Computed values

- tetragonal rutile SnO2, -1% biaxial strain in the (001) plane: PBEsol+D3 (remark: without LO-TO splitting) highest zone-center phonon 752 cm-1 [expt.: unstrained SnO2 (rutile, P42/mnm): highest zone-centre phonon 776 cm⁻¹ (B2g Raman)]
- LiBPbO4 [I-4], on the lattice of LiBGeO4: r²SCAN calculated band gap 2.1 eV
- rock-salt KBr [Fm-3m]: r²SCAN electron effective mass 0.39 m_e [expt.: electron mass 0.71 m_e (rock salt, polaron mass)]
- hexagonal La2O3 [P-3m1]: PBE0@PBE calculated band gap 6.5 eV [expt.: band gap 5.4 eV]